## Ga$_{10}$CoLa$_{2}$ (I4/mmm, tetragonal)
r²SCAN results
field gradient Vzz (La): 4.59 ×10²¹ V/m²
field gradient's asymmetry (La): 0.00
quadrupole coupling size (La): 22.9 MHz
highest NQR line (La): 4.90 MHz
field gradient Vzz (Co): -0.66 ×10²¹ V/m²
field gradient's asymmetry (Co): 0.00

## AlAg$_{2}$Y$_{2}$ (Immm, orthorhombic)
r²SCAN results
field gradient Vzz (Y): -1.05 ×10²¹ V/m²
field gradient's asymmetry (Y): 0.25
field gradient Vzz (Ag): 9.34 ×10²¹ V/m²
field gradient's asymmetry (Ag): 0.36
field gradient Vzz (Al): 0.89 ×10²¹ V/m²
field gradient's asymmetry (Al): 0.05

## Sc2SnTe (I41/amd)
r²SCAN+rVV10 results
field gradient Vzz (Te): 2.40 ×10²¹ V/m²
field gradient's asymmetry (Te): 0.00

## FeC$_{4}$O$_{4}$·2H$_{2}$O (R$\bar{3}$, rhombohedral)
r²SCAN+U+rVV10 results
field gradient Vzz (Fe): 17.0 ×10²¹ V/m²
field gradient's asymmetry (Fe): 0.15